gallium orthoniobate (#12), chromium incorporated on the gallium sublattice by the study of a defect (r2SCAN, against HSE06's band edges) → E_f(defect) at EF = (EV + EC)/2 for the most favorable chemical potentials -0.05 eV
Heusler alloy Ru2TiGe, (3 3 1) facet by r2SCAN+rVV10 → E_vac − EF 4.37 eV
Al4 Cu15 Sn1 (#123) by DFT-r2SCAN → shear modulus 46 GPa, Young's modulus 126 GPa
MnPt (P4/mmm), (110) surface by DFT-r2SCAN → specific surface energy 2.09 J m-2